First-principles data

B2 PdBe, (100) slab by r2SCAN → electron work function 4.40 eV
orthorhombic SrMgSi (Pnma) by r2SCAN → net magnetic moment μ 0.00 μB/atom
Hf6CN2 (P-31m) by r2SCAN → ω_p,mid/ω_p,max (principal values) 1, integrated solar absorptance A_sol of an optically flat surface 53 %, luminous transmittance in daylight (10 nm film) 33 %, plasmonic quality factor −ε_1/ε_2 at 633 nm 0.00, reflectivity R(λ = 633 nm) 40 %, difference in %R between polarizations (λ = 633 nm) 0 points
Fe4AlGe (C2/m) by PBEsol → mean spin polarization of the phonon-limited electrical conductivity 69 %, maximum spin polarization of the phonon-limited current over all directions 74 %, abs(mean current spin polarization), e–ph scattering only 69 %, phonon-limited electrical resistivity at 300 K in the lowest-resistivity direction 10.01 uOhm cm
monoclinic ReGe2 (C2/m) by G0W0@r²SCAN → hot-electron lifetime at 2 eV (G0W0) 9.4 fs, mean free path for inelastic scattering of 2 eV electrons at the G0W0 level 3.7 nm, mean free path for inelastic scattering of 5 eV electrons at the G0W0 level 1.8 nm, τ_h at 2 eV (G₀W₀) 5.4 fs, inelastic scattering length of holes at 2 eV in the G0W0 approximation 1.7 nm
monoclinic Ag2CdGeTe3Se (Cm) by HSE06 → calculated VBM–CBM gap 0.64 eV
trigonal V6C2N (P-31m), (0001) slab by r2SCAN → specific surface energy 3.44 J m⁻²
tetragonal Ba2CuUO6 (I4/m) by r2SCAN → net magnetic moment μ 0.00 μB/atom
monoclinic AsN9 (P2_1/c) by HSE06 → formation energy from the elements 0.76 eV atom⁻¹
tetragonal Mg3HgTe4 (I-42m) by r2SCAN → compression modulus 38 GPa
orthorhombic ScTi2N2 (Immm) by PBEsol → ρ(300 K) 21.1 uOhm cm
ScTi3N4 (R-3m) by r2SCAN → formation energy from the elements -2.00 eV atom⁻¹
γ-silver tungstate (Fd-3m) by r2SCAN → net magnetic moment μ 0.00 μB/atom
NiVO3 (P-1) by r²SCAN+U → min. optical phonon freq. 185 1/cm
tetragonal Cu3SiSe4 (I-42m), (213) slab by r2SCAN → specific surface energy 0.48 J m⁻²
chalcopyrite-type NaPN2 by derived from AMSET without the carriers' screening of phonons (r²SCAN's bands fitted to HSE06's, with spin-orbit coupling), and from the phonons' Boltzmann equation (r²SCAN) → peak n-type ZT at 300 K with the calculated lattice thermal conductivity 0.003
trigonal Sc3N2S (P-3m1), (10-13) slab by r²SCAN+rVV10 → specific surface energy 1.49 J m⁻²
tetragonal Mg3Hg2Se5 (I-4m2) by r2SCAN → compression modulus 50 GPa
HfGeO4 (I41/a) by DD-r²SCANH with spin-orbit coupling → calculated VBM–CBM gap 7.23 eV
monoclinic PdAuTe4 (P2/m) by r²SCAN, from the Fermi surface → directionally averaged Drude plasma energy 4.28 eV
ilmenite-type cadmium titanate by HSE06 → net magnetic moment μ 0.00 μB/atom
trigonal CaZn2P2 (P-3m1) by r2SCAN → density 4.07 g/cm3, E_hull (compound itself excluded from the hull) -104 meV/atom, crystal binding energy relative to isolated atoms 3.21 eV atom⁻¹
La4Ti5Te3O24 (P1), (01-1) surface by r2SCAN (remark: may be polar) → specific surface energy 0.84 J m⁻²
orthorhombic Sr3Ga4O9 (Cmm2) by r²SCAN0 → net magnetic moment μ 0.00 μB/atom